Computed values

With AM05, we obtain for BaZnOSe (space group Cmcm) a lowest optical phonon at the zone centre (negative if imaginary) of 60.88 cm⁻¹. With HSE06, we obtain for AgAl2S3I (space group Cm) a lowest optical phonon at the zone centre (negative if imaginary) of 29.78 cm⁻¹. Calculations on Rb2Mg2PSb (space group P4mm) with BLYP yield a lowest optical phonon at the zone centre (negative if imaginary) of 55.49 cm⁻¹. With PBEsol, we obtain for Au2AgZn (space group Pm) a lowest optical phonon at the zone centre (negative if imaginary) of 17.30 cm⁻¹. Calculations on YGaN2 (space group P-4m2) with LDA yield a lowest optical phonon at the zone centre (negative if imaginary) of 164.8 cm⁻¹. Calculations on K2ZnGeCl6 (space group R3) with PET-OMAD-S (machine-learned potential) yield a lowest optical phonon at the zone centre (negative if imaginary) of 38.39 cm⁻¹. Calculations on Sc2PdAg (space group P4/mmm) with PET-OMAD-S (machine-learned potential) yield a lowest optical phonon at the zone centre (negative if imaginary) of 93.69 cm⁻¹. With r2SCAN+rVV10, we obtain for Zr2HfNbSe8 (space group C2/m) (ε_biax = +1% in the (100) plane) a lowest optical phonon at the zone centre (negative if imaginary) of 61.18 cm⁻¹. With PET-OMAD-S (machine-learned potential), we obtain for Ti2WAu (space group Ama2) a lowest optical phonon at the zone centre (negative if imaginary) of 77.99 cm⁻¹. Calculations on Mg6TiO8 (space group Fm-3m) with r2SCAN yield a lowest optical phonon at the zone centre (negative if imaginary) of 195.7 cm⁻¹, a mean lattice thermal conductivity at 300 K of 13.06 W/(m K) and a mean lattice thermal conductivity at 300 K with a single isotope of each element of 13.33 W/(m K). With PBEsol, we obtain for MgTiPd2 (space group Fm-3m) (on the lattice of MgHfPd2) a lowest optical phonon at the zone centre (negative if imaginary) of 71.68 cm⁻¹. With PBEsol, we obtain for SrBeSbH (space group P3m1) a lowest optical phonon at the zone centre (negative if imaginary) of 125.8 cm⁻¹, a mean electronic relative permittivity of 9.896, a long-wavelength refractive index (mean over directions) of 3.146 and a birefringence (extraordinary less ordinary index) of -0.317.